Computed values

CCSD(T)//PBE0-D3(BJ) gives the gas-phase reaction CH3CH(CH3)NC(CH3)NC(CH3)CH3 → CH3C(CH3)NC(CH3)NH + CH3CHCH2 (remark: not checked against measurements) a reaction enthalpy ΔrH at T = 298 K of 81.8 kJ mol⁻¹.
HSE06 on r²SCAN geometries predicts that an O atom (neighbours Ga at 1.82 Å (which has 4 O), In at 2.11 Å (5 O), In at 2.14 Å (4 O); 3.98 Å from the defect) at an O vacancy holding one H (charge 0; as H on metal; the missing O was bonded to 1 In, 1 Ga and 1 Zn; nearest metals Ga at 1.8 Å, In at 2.1 Å, Zn at 2.5 Å, Ga at 2.9 Å and Zn at 3.1 Å) in amorphous oxide with a metal composition of In:Ga:Zn = 1:2:1 (remark: a learned potential made the glass; it may ionize in a larger cell; this form is never the stable one in HSE06) has a spin-up minus spin-down s-electron count in the atomic PAW sphere of 0.012 electrons and a p-projected spin density integrated over the atomic PAW sphere of 0.042 electrons.